{"compound": "Cd₂KCsCl₆", "space_group": "Fm-3m", "method": "LDA", "remark": "doubtful: it includes the strain energy of another functional's geometry", "heat of formation [eV per atom]": -1.61}
{"compound": "GaInPAs", "space_group": "Pmm2", "method": "r2SCAN", "computed Eg [eV]": 0.73}
{"compound": "zinc-blende CdTe", "space_group": "F-43m", "method": "PBEsol", "hole effective mass (harmonic mean over directions) [m₀]": 0.115, "experiment": "hole mass 0.66 m_e (zincblende, 77 K)"}
{"compound": "VTiHf₂O₈", "space_group": "Cm", "system": "substitutional nitrogen on the oxygen site (next to 1 Hf, 1 Ti and 1 V), 6.25% N", "method": "PBEsol", "net spin magnetic moment per cell [μB]": 0.998, "max. atomic spin moment ms [μB]": 0.762}